Simulation summary

RPBE//r2SCAN+rVV10 predicts that the reaction HF(g) → F(surface) + 1/2 H2(g) on bare Mo(100) following fluorine adsorption, 10.1 × 10¹⁴ cm⁻² F added (0.79 nm² supercell) (remark: r2SCAN+rVV10 missed its lab check; r2SCAN+rVV10's magnetism here may be an artefact) has an average reaction energy from zero to this coverage of -1.25 eV.
HSE06//r2SCAN+rVV10 predicts that the reaction O(surface) + 2 HCl(g) → 2 Cl(surface) + H2O(g) on initially bare anatase TiO2(101), after replacing 1.7 O per nm² by 2 Cl each (1.16 nm² cell) (remark: not checked against measurements) has an average reaction energy from zero to this coverage of -0.71 eV and an interval-averaged reaction energy (coverage from 0.9/nm² to the current coverage) of -0.70 eV.
RPBE//r2SCAN+rVV10 gives the reaction HF(g) → HF(surface, split or whole) on initially bare GaN(10-10), after adsorbing 6.1 HF per nm² (0.99 nm² cell) (remark: not checked against measurements) an average reaction energy from zero to this coverage of -2.25 eV and an interval-averaged reaction energy (coverage from 4.1/nm² to the current coverage) of -2.03 eV.
HSE06//r2SCAN+rVV10 gives the reaction HF(g) → HF(surface, split or whole) on rearranged fluorinated (10-10)-oriented wurtzite ZnO surface with F, after adsorption of 6.0 × 10¹⁴ HF molecules/cm² (1.34 nm² supercell) (remark: not checked against measurements; a rebuilt layer, which a real surface needn't reach) an average reaction energy from zero to this coverage of -1.08 eV and an interval-averaged reaction energy (coverage from 4.5/nm² to the current coverage) of -1.56 eV.
RPBE//r2SCAN+rVV10 gives the reaction NH3(g) → N(surface) + 3/2 H2(g) on initially bare Al(110), after adsorbing 17.8 N per nm² (0.90 nm² cell) (remark: r2SCAN+rVV10 missed its lab check; a rebuilt layer, which a real surface needn't reach) an average reaction energy from zero to this coverage of -0.86 eV.
RPBE//r2SCAN+rVV10 gives the reaction OH(surface) + 1/2 F2(g) → F(surface) + 1/2 O2(g) + 1/2 H2(g) on Si(100)-(2×1), with one OH and one H on each dimer, and every OH on the same side of the row, after replacing 0.8 OH per nm² by F (1.18 nm² cell) (remark: r2SCAN+rVV10 missed its lab check on metals) an average reaction energy from zero to this coverage of -0.72 eV.
r2SCAN+rVV10 predicts that the reaction OH(surface) + HBr(g) → Br(surface) + H2O(g) on amorphous HfO2 with 6.7 OH per nm², after replacing 6.7 OH per nm² by Br (1.20 nm² cell) (remark: not checked against measurements; a rebuilt layer, which a real surface needn't reach; one patch of a glass that a learned potential made) has an average reaction energy from zero to this coverage of -0.10 eV and an interval-averaged reaction energy (coverage from 5.0/nm² to the current coverage) of 0.42 eV.
rev-vdW-DF2//r2SCAN+rVV10 predicts that the reaction N(g) → N(surface) on initially bare Cu(111), after adsorbing 13.7 N per nm² (0.66 nm² cell) (remark: r2SCAN+rVV10 missed its lab check; a rebuilt layer, which a real surface needn't reach) has an average reaction energy from zero to this coverage of -4.05 eV.